Computed values

crystal	case	method	remark	Ga 2p BE shift vs. mean Ga BE of the defect-free film [eV]
a-InGaO (In:Ga = 1:5)	Ga atom (with a share of the trapped electrons; neighbours O at 1.89, 1.89 and 1.92 Å; nearest metal Ga at 2.45 Å; 2.78 Å from the defect) at interstitial H (charge -1; as a hydroxyl; nearest metals Ga at 2.3 Å, Ga at 2.8 Å, Ga at 2.8 Å, Ga at 2.8 Å and Ga at 3.2 Å)	LAK ΔSCF on r2SCAN geometries	not checked against measurements; a learned potential made the glass; the structure isn't a minimum in HSE06; metals trap two of the electrons, and in HSE06 such forms are almost never as stable as charge +1; without the cell's charged background, about 0.2 eV higher per unit of positive charge	-0.97
a-GaZnO (Ga:Zn = 2:1)	Ga atom (neighbours O at 1.80, 1.85, 1.88 and 1.93 Å; nearest metal Ga at 2.76 Å; 2.39 Å from the defect) at an O vacancy (charge +2; the missing O was bonded to 2 Ga and 1 Zn; nearest metals Ga at 2.0 Å, Ga at 2.4 Å, Zn at 2.9 Å, Ga at 3.0 Å and Zn at 3.7 Å)	HSE06 ΔSCF on r2SCAN geometries	not checked against measurements; a learned potential made the glass; includes a lasting rearrangement of the glass; without the cell's charged background, about 0.2 eV higher per unit of positive charge	0.70